Calculated properties

| Formula | System | Theory | Remark | Result |
|---|---|---|---|---|
| bare monoclinic HfO2(-111) | C atom (in C6H4N3; bonded to N and 2 C; one of 2 alike) of reacted benzotriazole (split into C6H4N3 (on Hf) and H (on O)), coverage 0.76 per nm² | PBEsol ΔSCF on r2SCAN+rVV10 geometries | its lab check passed, but had no case like this; other products may be lower | C 1s core ionization energy (relative to the vacuum level of the surface with no adsorbate, calibrated using one experimental peak) 290.33 eV |
| amorphous InGaZnO4 of low density (5.53 g/cm³) | In atom (neighbours O at 2.08, 2.09, 2.17, 2.18 and 2.23 Å; nearest metal Ga at 2.96 Å; 4.73 Å from the defect) at an O vacancy with one H 3.2 Å away (charge 0; as H on metal; the missing O was bonded to 3 In and 1 Ga; the metals nearest to the vacant site are In at 1.9 Å, Zn at 2.1 Å, In at 2.3 Å, Ga at 3.0 Å and Ga at 3.5 Å) | LAK on r2SCAN geometries | not checked against measurements; a learned potential made the glass; the isotropic part lacks core polarization; this form is never the stable one in HSE06 | ¹¹⁵In isotropic hyperfine coupling constant 111 MHz; smallest-magnitude principal value of the ¹¹⁵In hyperfine tensor 108 MHz; principal hyperfine parameter A$_{ii}$ of ¹¹⁵In (second largest in magnitude) 109 MHz; ¹¹⁵In A-tensor principal value (largest by absolute value) 115 MHz |
| amorphous multicomponent oxide with In, Ga and Zn cations in a mole ratio of 4:1:1 | O atom (bonded to 3 In and 1 Ga; 3.37 Å from the defect) at an O vacancy (charge +2; the missing O was bonded to 3 In; nearest metals In at 2.3 Å, In at 2.4 Å, In at 2.8 Å, In at 3.6 Å and In at 3.6 Å) | r2SCAN meta-GGA | such values missed their lab check; a learned potential made the glass; includes a lasting rearrangement of the glass; the sign means little, as η is near 1 | ¹⁷O C_Q -3.79 MHz; quadrupolar asymmetry parameter η$_Q$ 0.94 |
| bare (0001) surface of α-Al$_2$O$_3$ | surface Al atom (bonded to 3 O, and to F of the adsorbate; 0.2 Å above the adsorbate-free surface's top heavy atom) beside intact adsorbed CH2F2, areal coverage of 0.73 per square nanometer | HSE06 ΔSCF on r2SCAN+rVV10 geometries | its lab check passed, but had no case like this; its calibration, in a metal, may not carry over | Al 2p3/2 core ionization energy (relative to the vacuum level of the surface with no adsorbate, calibrated using one experimental peak) 78.91 eV |